{"compound": "InN (space group P6_3mc) doped with 4.5×10²⁰ cm⁻³ of O replacing 1.39% of the N atoms", "system": "periodic array of neutral dopants, at the undoped r2SCAN lattice, no spin-orbit coupling", "method": "TASK on r²SCAN geometries", "remark": "the same calculation in HSE06 missed its lab check", "electron optical mass parallel to c for the rigid-band host at equal carrier concentration [m_0]": 0.288, "conductivity effective mass perpendicular to c (pristine host, rigid-band model, same electron density) [m_0]": 0.318}
{"compound": "GaN (space group P63mc) doped with 1.2×10²¹ cm⁻³ Hf (2.78% of the Ga sublattice)", "system": "periodic array of neutral dopants, at the undoped r2SCAN lattice, no spin-orbit coupling", "method": "r2SCAN", "remark": "the same calculation in HSE06 missed its lab check", "electron optical mass parallel to c for the rigid-band host at equal carrier concentration [m_0]": 0.429, "conductivity effective mass perpendicular to c (pristine host, rigid-band model, same electron density) [m_0]": 0.482}
{"compound": "P-4m2 GaAlAs₂ doped with 1.4×10²¹ cm⁻³ Be (12.5% of the Ga sites)", "system": "ordered alloy, periodic array of neutral dopants, at the undoped r2SCAN lattice, no spin-orbit coupling", "method": "r2SCAN", "remark": "the same calculation in HSE06 missed its lab check", "m*_opt along c (rigid-band model of the undoped host at the same hole density) [m_0]": 0.510, "rigid-band basal-plane (⊥ c) hole optical mass of the dopant-free host at the same carrier concentration [m_0]": 0.510}
{"compound": "InAlP₂:Te (space group P-4m2) with Te substituting 6.25% of P, [Te_P] = 1.4×10²¹ cm⁻³", "system": "ordered alloy, periodic array of neutral dopants, at the undoped r2SCAN lattice, no spin-orbit coupling", "method": "HSE06 on r²SCAN geometries", "remark": "this method missed its lab check", "electron optical mass parallel to c for the rigid-band host at equal carrier concentration [m_0]": 0.365, "conductivity effective mass perpendicular to c (pristine host, rigid-band model, same electron density) [m_0]": 0.487}